Crystal & Symmetry & Case & Method & Remark & Result & experiment \\
\hline
Co₂MgSi & No. 71 & - & LDA & - & DOS near EF (about ±0.4 eV) 0.529 states/eV per atom & - \\
triiron silicide & No. 225 & - & AM05 & - & DOS near EF (about ±0.4 eV) 0.917 states/eV per atom; DOS spin polarization near EF 13.49 %; maximum local spin moment 2.428 Bohr magnetons & ordered moment = 2.23 μB (DO3, for Fe, D site, 8 nearest Fe neighbours, neutron diffraction) \\
Ni₁₅RhAl₁₆ & No. 225 & - & PBEsol & - & DOS near EF (about ±0.4 eV) 0.435 states/eV per atom & - \\
Ca2Ir2Al3 & C2/m & neutral Ir-on-Al antisite (next to 3 Al and 3 Ir), 28-atom cell & OFR2 & - & DOS near EF (about ±0.4 eV) 0.512 states/eV per atom & - \\
Hf₃C₂Sb & No. 194 & neutral antisite antimony on the hafnium sublattice (3-fold site), 48-atom cell & HSE03 & - & DOS near EF (about ±0.4 eV) 0.290 states/eV per atom & - \\
Rh₆PtGa & No. 12 & neutral antisite gallium on the rhodium sublattice (next to 2 Ga, 2 Pt and 8 Rh), 32-atom cell & optB88-vdW & - & DOS near EF (about ±0.4 eV) 1.164 states/eV per atom & - \\
cubic titanium trialuminide & - & cadmium on the titanium site, 25% Cd & r2SCAN-L & - & DOS near EF (about ±0.4 eV) 0.466 states/eV per atom & - \\
ScRu₂Ge₂ & No. 139 & - & r2SCAN+rVV10 & - & DOS near EF (about ±0.4 eV) 0.515 states/eV per atom & - \\
potassium hexachloroniobate(IV) & No. 128 & - & r2SCAN & - & DOS near EF (about ±0.4 eV) 0.807 states/eV per atom & - \\
Ti₂W₂C₃ & No. 160 & neutral carbon-site vacancy (next to 6 Ti), 28-atom cell & r2SCAN+D3(BJ)-ATM+SOC & doubtful: the average over energy may be far from the value at the Fermi level itself, and can even change the other way & DOS near EF (about ±0.4 eV) 0.449 states/eV per atom & - \\
Mg₂Ni₃B & No. 166 & neutral antisite nickel on the magnesium sublattice, 24-atom cell & HSE06 & - & DOS near EF (about ±0.4 eV) 0.367 states/eV per atom & - \\
Co₅NiSe₈ & No. 119 & neutral nickel interstitial, 28-atom cell & PBEsol & - & DOS near EF (about ±0.4 eV) 0.544 states/eV per atom & - \\
CaCuPtGe₂ & No. 119 & - & optB88-vdW & - & DOS near EF (about ±0.4 eV) 0.441 states/eV per atom & - \\
MgRhNiIn & No. 216 & - & HSE06 & - & DOS near EF (about ±0.4 eV) 0.323 states/eV per atom & - \\
D022 TaAl3 & I4/mmm & Pb substituting for Al (site 1 of 2), 1 in 27 & r2SCAN & - & DOS near EF (about ±0.4 eV) 0.188 states/eV per atom & - \\
Sc₄InS₂ & No. 63 & neutral indium-site vacancy, 28-atom cell & AM05 & - & DOS near EF (about ±0.4 eV) 0.719 states/eV per atom & - \\